Crystal & System & Method & C-H distance in the transition state (breaking bond) [Å] & Magnitude of the transition state's imaginary frequency (rigid slab) [cm-1] & Net Bader charge on the adsorbate in the transition state [e] & Zero-point correction to the forward barrier [eV] \\
\hline
acac* → CH3C(O)CHC(CH2)O* + H* on the Ru(0001) surface & acac: acetylacetonate & rev-vdW-DF2 & 1.43 & 772 & -0.86 & -0.16 \\
NCH2CHN(ads) → NCHCHN(ads) + H(ads) on NiAl(110) with mixed Al/Ni termination & - & rev-vdW-DF2 & 1.54 & 901 & -2.58 & -0.16 \\
the reaction CH2* → CH* + H* on Si-terminated CoSi2(111) precovered with 16.1 Si per nm² & 1.12 nm² cell & rev-vdW-DF2 & 1.91 & 834 & -1.79 & -0.17 \\
CH3N(CH3)CH2CHN(CH2)CH3(ads) → CH3N(CH3)CH2CN(CH2)CH3(ads) + H(ads) on CoAl(110) with mixed Al/Co termination & - & rev-vdW-DF2 & 1.64 & 716 & -1.34 & -0.19 \\